Simulation summary

monoclinic CdHg₂Se₂Te (space group Cm), S_{Te} center, substituted fraction x = 1/6 | HSE06 hybrid DFT | substitutional energy: 0.0 eV
tetragonal SmNi₂Ge₂ (space group I4/mmm), Ga_{Ge} center, substituted fraction x = 1/10 | DFT (PBEsol) | substitutional energy: 0.4 eV
monoclinic Rb₂ThSnS₄ (space group P2/m), Na_{Rb} center (site 2 of 2), substituted fraction x = 1/8 | HSE06 hybrid DFT | substitutional energy: 0.5 eV
tetragonal Ti₂VCN₂ (space group I4/mmm), Ni_{V} center, substituted fraction x = 1/5 | DFT (PBEsol) | substitutional energy: 3.4 eV
Mg2InPN4 (space group Pmn21), Ge substituting for In, 1 in 8 | r2SCAN meta-GGA | substitutional energy: 1.4 eV
monoclinic PbCdI₄ (space group C2/m), Al_{Cd} center, substituted fraction x = 1/6 | rVV10 | substitutional energy: 0.8 eV
rhombohedral Ti₅C₃Si₂ (space group R3̄m), Ta_{Ti} center (site 1 of 3), substituted fraction x = 1/20 | r2SCAN meta-GGA | substitutional energy: 0.2 eV
tetragonal Sc₂CdSe₄ (space group I4₁/amd), Pb_{Sc} center, substituted fraction x = 1/8 | r2SCAN meta-GGA | substitutional energy: 4.4 eV
cubic MnCo₂Sn (space group Fm3̄m), Mg_{Sn} center, substituted fraction x = 1/8 | MS-B86bl (remark: doubtful: it includes the strain energy of another functional's geometry) | substitutional energy: 1.4 eV
tetragonal SrHfO3 (space group I4/mcm), Au substituting for Hf, 1 in 8 | DFT-LDA (remark: doubtful: it includes the strain energy of another functional's geometry) | substitutional energy: 11.9 eV
orthorhombic ordered W₀.₇₅Mo₀.₂₅S₀.₅Te₁.₅ (space group Pmm2), Sb_{W} center (site 3 of 3), substituted fraction x = 1/6 | MS1 (remark: doubtful: it includes the strain energy of another functional's geometry) | substitutional energy: 2.5 eV
tetragonal potassium tetrafluoropalladate(II) (space group P4/mmm), Cl_{F} center, substituted fraction x = 1/16 | DFT (PBEsol) | substitutional energy: 1.5 eV
triclinic In₄Sn₃O₁₂ (space group P1), Hg_{In} center (site 3 of 4), substituted fraction x = 1/8 | HSE06 hybrid DFT | substitutional energy: 4.9 eV
CaPtAs (space group Pmc21), Ba substituting for Ca (next to 4 As and 6 Pt), 1 in 8 | HSE06 hybrid DFT | substitutional energy: 0.6 eV
rhombohedral Sb₂S₂Te (space group R3m), Bi_{Sb} center (next to 3 S and 3 Te), substituted fraction x = 1/14 | PET-OMat-S (machine-learned potential) (remark: doubtful: it includes the strain energy of another functional's geometry) | substitutional energy: -0.6 eV
Cu2ZnSiSTe3 (space group Cm), Se substituting for Te (site 1 of 2), 1 in 12 | r²SCAN+D3(BJ)-ATM | substitutional energy: -0.4 eV
hexagonal Ti₃IrPdIn₃ (space group P6̄), Mo_{Ti} center, substituted fraction x = 1/9 | r2SCAN meta-GGA | substitutional energy: 1.6 eV
Ag2TeI6, Sb substituting for Te in a sheet, 1 in 4 | r2SCAN meta-GGA | substitutional energy: -0.4 eV
hexagonal close-packed titanium, Au_{Ti} center, substituted fraction x = 1/36 | BEEF-vdW | substitutional energy: -0.6 eV
MnRh6Ga (space group Pmmm), Si substituting for Ga, 1 in 4 | mBEEF (remark: doubtful: it includes the strain energy of another functional's geometry) | substitutional energy: -0.2 eV
tetragonal ordered CaIn₂.₅Ga₀.₅ (space group I4/mmm), Pb_{In} center (next to 4 Ca, 2 Ga and 6 In), substituted fraction x = 1/20 | HSE06 hybrid DFT | substitutional energy: 0.1 eV
tetragonal HfNb₂Mo₃ (space group P4/mmm), Mn_{Nb} center, substituted fraction x = 1/8 | HSE06 hybrid DFT | substitutional energy: 2.5 eV
LiO (space group P42/mnm), K substituting for Li, 1 in 16 | LAK (remark: doubtful: it includes the strain energy of another functional's geometry) | substitutional energy: 1.6 eV
cubic Pt₇Cu (space group Fm3̄m), Au_{Pt} center (next to 12 Pt), substituted fraction x = 1/28 | r²SCAN+rVV10 | substitutional energy: 0.5 eV